Calculated properties

DFT-LDA predicts that a (001) slab of nickel monoboride (NiB) in Cmcm, orthorhombic (8.9 Å film) has a surface energy of 3.07 J/m2. HSE06@PBE predicts that F substituting for O (2-fold site) in α-Sr3P2O8 in R-3m (12.5% F) has a computed gap between filled and empty levels of 2.278 eV, a net spin moment of the cell of 1 μB and a largest spin moment on one atom of 0.263 μB. GGA-PBE predicts that the neutral F$_\text{i}$ defect in MgZn$_{3}$O$_{4}$ in Pm-3m, cubic (32-atom cell, from the pure elements) has a formation energy of 1.42 eV. PW91 predicts that a sheet of Hf2Pt2Se3S5 has a computed band gap of 0.94 eV. When AlAs (F-43m) is measured, the bulk modulus is 77 GPa (zincblende). GGA-PBE gives zincblende aluminium arsenide a bulk modulus of 67 GPa. r²SCAN gives a neutral C-on-Si antisite in 2H-SiC in P63mc (under -0.75% of biaxial strain in the (0001) plane, 48-atom cell, Si-rich) (remark: doubtful) a formation energy of 4.33 eV. GGA-PBE predicts that C substituting for N in NaH2N in Fddd (1 in 8) has a computed widest gap near the Fermi level of 1.361 eV and a computed gap between filled and empty levels of 1.361 eV. vdW-DF-C09 predicts that Ag2NiSn in Pmn21 (remark: doubtful: it includes the strain energy of another functional's geometry) has a formation energy of 0.06 eV/atom. MACE-MPA-0 (machine-learned potential) gives In3PAsSb in P3m1 a lowest optical phonon at the zone centre (negative if imaginary) of 33.22 cm⁻¹. revPBE predicts that the (001) surface of Co in Fm-3m (7.0 Å film) has a density of states within about 0.2 eV of the Fermi level of 1.211 states/eV per atom, a spin polarisation near the Fermi level of -75.09 % and a largest spin moment on one atom of 1.866 μB. LAK gives a 2D sheet of In$_{2}$Sb$_{6}$Se$_{6}$TeS$_{5}$ (remark: doubtful: it includes the strain energy of another functional's geometry) an energy of mixing from InSb3Se3Te3 and InSb3Se3S3 as such sheets of 14.11 meV/atom. In experiments on Ta2O5 (phase not stated), the band gap is 3.9 eV. r²SCAN gives ditantalum pentoxide (Ta$_{2}$O$_{5}$) in C2/m, monoclinic a computed widest gap near the Fermi level of 3.605 eV and a computed gap between filled and empty levels of 3.605 eV. rev-vdW-DF2 predicts that Ca$_{6}$BiSiN$_{2}$ in Fm-3m, cubic has a density of states within about 0.4 eV of the Fermi level of 0.532 states/eV per atom. GGA-PBEsol predicts that R-diniobium pentoxide has a shortest distance between two atoms of 1.759 Å. PBE+D3 predicts that a 2D sheet of BiSbTe$_{3}$ in P2/m, monoclinic (2 layers) has a hole mass (harmonic mean over directions) of 0.353 m_e. PBE+D3(BJ) gives a sheet of BiInSb2Te6 in Cm (2 layers) (remark: doubtful) an ionization energy of 5.02 eV.